Calculated properties

At the harmonic transition-state theory on optB88-vdW//rev-vdW-DF2 level, the reaction N2H4* → 2 NH2* on Ir(211) precovered with 1.6 (Cp) per nm² (1.82 nm² cell) (remark: the same calculation in rev-vdW-DF2 missed its lab check on clean surfaces' barriers) shows a log₁₀ of the forward rate constant k$_{f}$ (s⁻¹) at 200 °C of 12.4, a log₁₀ of the forward rate constant k$_{f}$ (s⁻¹) at 300 °C of 12.6, a log₁₀ of the forward rate constant k$_{f}$ (s⁻¹) at 400 °C of 12.8 and a log10 of the site-normalized backward rate constant in s⁻¹ at unit coverages, 300 °C of -10.1.
At the harmonic transition-state theory on rev-vdW-DF2 level, the reaction AlH(N(CH3)2)* → AlH* + N(CH3)2* on Al/Cu-terminated η2-CuAl(001) (axes b < c < a) (remark: this method missed its lab check on barriers) shows a log₁₀ of the forward rate constant k$_{f}$ (s⁻¹) at 200 °C of 2.5, a log₁₀ of the forward rate constant k$_{f}$ (s⁻¹) at 300 °C of 4.3, a log₁₀ of the forward rate constant k$_{f}$ (s⁻¹) at 400 °C of 5.6 and a log10 of the site-normalized backward rate constant in s⁻¹ at unit coverages, 300 °C of 6.9.